BaPt2SnBi (P21/m), (100) surface
functional: r²SCAN
work function: 3.71 eV

intermetallic PaSc3Os4 (P4/mmm), (111) slab
functional: r²SCAN
work function: 3.50 eV

intermetallic Sc2CoIn8 (P4/mmm), (113) slab, without spin polarization
functional: r²SCAN
work function: 4.20 eV

cubic perovskite NbBaO3, (211) slab
functional: r2SCAN+rVV10
work function: 2.62 eV

intermetallic ScCu3Al2 (P-3m1), (10-13) slab
functional: r²SCAN
work function: 3.98 eV

intermetallic Fe3Ir8 (C2/m), (112) slab
functional: r²SCAN
work function: 5.02 eV

Nb3B2 (niobium boride) (P4/mbm), (100) slab
functional: r²SCAN
work function: 3.84 eV
lab value: Nb3B2 (P4/mbm): work function 3.37 eV (298 K)

Pt2Cu (Pnma), (210) surface
functional: r²SCAN
work function: 5.46 eV

La5SbTe4 (I4/m), (001) slab
functional: r2SCAN+rVV10
work function: 2.87 eV

Ti5Te4 (I4/m), (110) surface
functional: r2SCAN+rVV10
work function: 3.96 eV

anti-ThCr2Si2-type BiGd2O2, (101) slab
functional: r²SCAN
work function: 3.43 eV

keithconnite (Pd20Te7), (11-23) slab
functional: r²SCAN
work function: 4.74 eV

HfRh3B (hafnium rhodium boride) (Pm-3m), (111) slab
functional: r²SCAN
work function: 5.04 eV

La3CS2 (C2/m), (10-1) surface
functional: r²SCAN
work function: 2.21 eV

MoBe (Cmcm), (010) surface
functional: r²SCAN
work function: 4.99 eV

intermetallic Ru4Rh5 (I4/mmm), (301) slab
functional: r²SCAN
work function: 5.06 eV

PbTaS2 (P63/mmc), (0001) surface
functional: r²SCAN
work function: 3.76 eV

CrB-type VB, (131) slab
functional: r²SCAN
work function: 3.79 eV

LiPt7 (Fm-3m), (110) surface
functional: r²SCAN
work function: 5.04 eV

intermetallic Pd2NbAl (Fm-3m), (211) slab
functional: r²SCAN
work function: 4.17 eV

Ca2Pd2Sn (C2/c), (010) surface
functional: r²SCAN
work function: 3.47 eV

BaCuSn2 (Cmcm), (150) surface
functional: GGA-PBEsol
work function: 3.55 eV

TiWB (Cmcm), (150) surface
functional: r²SCAN
work function: 4.75 eV

Ti3Ru4Si (titanium ruthenium silicide) (R-3m), (11-20) slab
functional: r²SCAN
work function: 4.50 eV